## wurtzite Al0.67Sc0.33N with Mg on 4.17% of the cation sites and Ti on 4.17% of the cation sites, stress-free, one quasi-random Al28Sc16Ti2Mg2N48 cell
r2SCAN+rVV10 results
mean Z*_⊥(Al), perpendicular to c: 2.67 e
mean Z*_zz of Al (z ∥ c): 2.78 e
mean Z*_⊥(Sc), perpendicular to c: 3.00 e
mean Z*_zz of Sc (z ∥ c): 3.27 e
mean Z*_⊥(Ti), perpendicular to c: 3.50 e
mean Z*_zz of Ti (z ∥ c): 4.08 e

## wurtzite AlN doped with 8.33% In on the cation sites, (0001) film, ε_xx = ε_yy = +2%, single SQS cell (Al44In4N48)
r2SCAN+rVV10 results
mean Z*_⊥(Al), perpendicular to c: 2.55 e
mean Z*_zz of Al (z ∥ c): 2.72 e
mean Z*_⊥(In), perpendicular to c: 2.63 e
mean Z*_zz of In (z ∥ c): 2.89 e
mean Z*_⊥(N), perpendicular to c: -2.56 e
mean Z*_zz of N (z ∥ c): -2.73 e